cubic boron arsenide [No. 216], C$_{\mathrm{As}}$-Si$_{\mathrm{B}}$ complex, charge 0, C3v symmetry, local vibrational mode: the highest of 9
functional: PBEsol at r2SCAN's lattice
ω$_{harm}$ (64-site cell, 1 k-point): 744 cm⁻¹

Q³ α-cristobalite SiO$_2$(101) surface (4.9 SiOH nm⁻²), band of the O-H stretch of OH bonded to Si (one mode per cell) at the reacting site after the step O-H* + HfCp2Cl2 → O-Hf(C5H5)2Cl* + HCl, supercell cross-section 1.6 nm²
functional: PBEsol
remark: such values missed their lab check in r2SCAN+rVV10; the product may have lower forms
harmonic wavenumber: 3708 cm⁻¹

Ru(0001) with no preadsorbed species, band of the skeletal bend at Si bonded to three C and three Ru (mixed with the symmetric Ru-Si stretch of Si bonded to three C and three Ru; Ru-C stretch of CH3 bonded to Ru and Si; one mode per cell) at the reacting site before the step SiMe3* → SiMe2* + Me* (earlier: SiMe3(NMe2) dissociates at its bond to NMe2), supercell cross-section 1.0 nm²
functional: rev-vdW-DF2
remark: such values missed their lab check in r2SCAN+rVV10
harmonic wavenumber: 325 cm⁻¹

monoclinic zirconia, Si$_{\mathrm{Zr}}$-O$_{\mathrm{i}}$ complex, charge +1, at a 3-fold site of O, C1 symmetry, local vibrational mode: the only one, mainly a stretch of O-O
functional: RPBE at r2SCAN's lattice
remark: its lab check passed, but had no case like this
harmonic wavenumber: 1012 cm⁻¹

β-Si$_3$N$_4$(0001) with surface densities of 6.0 nm⁻² for NH$_2$ and 6.0 nm⁻² for NH, band of the rock of CH3 bonded to Si (mixed with the bend of NH bonded to two Si; the 3rd highest in wavenumber of 3 such; one mode per cell) at the reacting site after the step N-H* + SiMe3Cl → N-SiMe3* + HCl, supercell cross-section 1.5 nm²
functional: PBEsol
remark: such values missed their lab check in r2SCAN+rVV10; the product may have lower forms; less sure, as it couples to atoms that were held
harmonic wavenumber: 642 cm⁻¹

ferroelectric orthorhombic hafnium oxide, Mg$_{\mathrm{Hf}}$-N$_{\mathrm{O}}$ complex, charge +2, at a 3-fold site of O, C1 symmetry, local vibrational mode: the highest of 2
functional: PBEsol at r2SCAN's lattice
remark: its lab check passed, but had no case like this
harmonic wavenumber: 1115 cm⁻¹

sapphire (alumina), C$_{\mathrm{Al}}$-Mg$_{\mathrm{Al}}$ complex, charge +3, C1 symmetry, local vibrational mode: the 3rd highest of 3, mostly of atoms other than the defect's C
functional: PBEsol at r2SCAN's lattice
remark: its lab check passed, but had no case like this; the ground state's spin is unsure
harmonic wavenumber: 1042 cm⁻¹

AlN(10-10) with NH$_2$ and H coadsorbed one per site on all first-layer Al and N atoms respectively, band of the antisymmetric Al-N stretch of N bonded to three Al and Hf (3 modes per cell) at the reacting site after the step N-H* + N-Hf(NH2)3* → (N)2Hf(NH2)2* + NH3 (earlier: HfCl4 binds at N-H and loses Cl as HCl, then NH3 replaces the grafted group's Cl with NH2, releasing HCl (three times)), supercell cross-section 0.9 nm²
functional: rev-vdW-DF2
remark: the product may have lower forms
intensity-weighted centroid of the harmonic frequencies: 756 cm⁻¹